Computed values

Cr3Si-type V<sub>3</sub>Ge, +1.2% shear strain between [001] and [110] by HSE06 hybrid DFT -> mean density of states in a window of roughly ±0.2 eV centred on E<sub>F</sub> 0.967 states/eV per atom, strain energy -0.348 meV atom⁻¹, shear stress 0.209 GPa
ScGaSb<sub>2</sub>S<sub>6</sub> (Pm) by DFT (PBEsol) -> atomic volume 23.8 Å^3/atom
Sc<sub>3</sub>HgGa<sub>2</sub> (P4/mmm) by DFT (PBEsol) -> mean density of states in a window of roughly ±0.2 eV centred on E<sub>F</sub> 0.633 states/eV per atom, G<sub>Hill</sub> 36.76 GPa, E<sub>Hill</sub> 96.59 GPa, elastic modulus C<sub>11</sub> 111.8 GPa, elastic modulus C<sub>12</sub> 66.54 GPa, elastic modulus C<sub>13</sub> 80.18 GPa
laitakarite (Bi<sub>4</sub>Se<sub>3</sub>), -4.5% uniaxial strain along [1-100] by GFN1-xTB (tight binding) -> softest optical mode frequency at q = 0 (negative if unstable) 20.27 cm^-1
Ga<sub>4</sub>NAs<sub>2</sub>Bi (I-42m) by PET-OMat-S (machine-learned potential) -> atomic volume 21.8 Å^3/atom
AlZr (P4/nmm) by r2SCAN meta-GGA -> ρλ figure of merit for basal-plane transport 7.606 10⁻¹⁶ Ω m², ρ × λ parallel to the c axis 21.79 10⁻¹⁶ Ω m²
V<sub>2</sub>GaC (R3m) by BLYP -> mean density of states in a window of roughly ±0.2 eV centred on E<sub>F</sub> 0.550 states/eV per atom, ⟨v<sub>F</sub>⟩ 3.093 10⁵ m/s
PtTiGeSi (Pmn2<sub>1</sub>) by MACE-MPA-0 (machine-learned potential) -> formation enthalpy -0.56 eV per atom
V7Cr (I4/mmm), +1.5% biaxial strain in the (001) plane by DFT (PBEsol) -> softest optical mode frequency at q = 0 (negative if unstable) 150.3 cm^-1
MgGa<sub>2</sub>SiO<sub>6</sub> (I4/m) by MS-PBEl -> atomic volume 9.8 Å^3/atom
ZrTiCl4F2 (I4/mmm) by SOGGA -> mean density of states in a window of roughly ±0.4 eV centred on E<sub>F</sub> 0.474 states/eV per atom, spin polarization near the Fermi level 67.05 %, largest single-site spin moment (m<sub>max</sub>) 1.310 μ_B
Cu<sub>3</sub>Sn (P6<sub>3</sub>/mmc), +1.5% shear strain between [1-100] and [11-20] by r2SCAN meta-GGA -> average nearest-neighbour interatomic distance 2.607 Å, minimum distance from Sn to its nearest neighbors 2.719 Å, first-shell Sn bond distance (max.) 2.788 Å
HfTi<sub>2</sub>V<sub>6</sub>Mn<sub>3</sub> (Immm), -1.2% biaxial strain in the (001) plane by PET-OMat-S (machine-learned potential) -> atomic volume 13.6 Å^3/atom
Al2IBr (C2/m) by optPBE-vdW -> harmonic mean of the directional hole effective masses 0.293 m₀
YCo<sub>3</sub>NiSn (P2/m) by r2SCAN meta-GGA -> formation enthalpy -0.20 eV per atom
ZrAu<sub>5</sub>Sb (P4/mmm) by PET-MAD-S 1.6 (machine-learned potential) -> elastic modulus C<sub>11</sub> 100.0 GPa, elastic modulus C<sub>12</sub> 101.4 GPa, elastic modulus C<sub>13</sub> 90.21 GPa, elastic modulus C<sub>33</sub> 129.6 GPa, elastic modulus C<sub>44</sub> 15.54 GPa
InB<sub>4</sub>PAs<sub>4</sub> (I-4) by r2SCAN meta-GGA -> conduction-band effective mass 0.34 m₀
Rh<sub>10</sub>SnPb (C2/m), +2% uniaxial strain along [100] by WC -> mean density of states in a window of roughly ±0.4 eV centred on E<sub>F</sub> 1.278 states/eV per atom
ZnNiSb<sub>2</sub> (P-3m1), on the lattice of AuNiSb2 by PBEsol+DMFT -> long-time d-shell moment in the paramagnet (maximum over sites) 0.047 μ_B, largest unscreened (instantaneous) d-shell local moment 0.961 μ_B, quasiparticle mass renormalisation 1.114
BaSi6N8O (Imm2), at 9 GPa by PET-MAD-S 1.6 (machine-learned potential) -> atomic volume 11.3 Å^3/atom
W<sub>2</sub>IrNi (Pmm2), -1.5% uniaxial strain along [100] by DFT (PBEsol) -> atomic volume 13.8 Å^3/atom
Ca<sub>2</sub>PdCuP<sub>2</sub> (P-6m2) by HISS -> atomic volume 19.2 Å^3/atom
MgTiIrAl (F-43m) by r2SCAN meta-GGA -> unit-cell edge length a 6.214 Å, mass per unit volume 8.066 g cm⁻³, average nearest-neighbour interatomic distance 2.691 Å, minimum distance from Al to its nearest neighbors 2.691 Å, first-shell Al bond distance (max.) 2.691 Å
Cd<sub>2</sub>Pb<sub>2</sub>STe<sub>3</sub> (P3m1) by vdW-DF3-opt1 -> atomic volume 36.8 Å^3/atom
AlBN<sub>2</sub> (R3m), at 20 GPa by DFT (PBEsol) -> softest optical mode frequency at q = 0 (negative if unstable) 135.7 cm^-1, directionally averaged lattice thermal conductivity κ<sub>L</sub> at 300 K 108.7 W m⁻¹ K⁻¹, κ<sub>L</sub> (⊥ c, 300 K) 128.4 W m⁻¹ K⁻¹, average κ<sub>L</sub> at 300 K (isotopically pure) 112.0 W m⁻¹ K⁻¹
titanium(IV) telluride (P6<sub>3</sub>mc), +1.5% biaxial strain in the (0001) plane by r²SCAN+D3(BJ) (remark: without LO-TO splitting) -> highest-frequency Γ mode without LO–TO splitting 274 cm^-1
ZrNbTi2N4 (Pmm2), on the lattice of ZrNbW2N4 by DFT (PBEsol) -> mean density of states in a window of roughly ±0.2 eV centred on E<sub>F</sub> 0.505 states/eV per atom
Mg<sub>3</sub>IrGa<sub>3</sub>Ge<sub>2</sub> (P-62m) by DFT (PBEsol) -> compression modulus 81 GPa
Pd2AgAs (Fm-3m), on the lattice of Pd2AgSb by r²SCAN+rVV10 -> mean density of states in a window of roughly ±0.2 eV centred on E<sub>F</sub> 0.423 states/eV per atom, ⟨v<sub>F</sub>⟩ 6.533 10⁵ m/s
CsCuC<sub>2</sub> (P4<sub>2</sub>/mmc), -0.75% uniaxial strain along [110] by DFT (PBEsol) -> strain energy 0.020 meV atom⁻¹, uniaxial stress (+ tensile, − compressive) -0.030 GPa
polonium(IV) oxide (Fm-3m), +1% biaxial strain in the (001) plane by PET-MAD-S 1.6+D3(BJ) (machine-learned potential) (remark: without LO-TO splitting) -> highest-frequency Γ mode without LO–TO splitting 464 cm^-1
Al<sub>2</sub>AsSb (P3m1), -1% biaxial strain in the (0001) plane by PBE0 -> calculated lowest direct bandgap 1.640 eV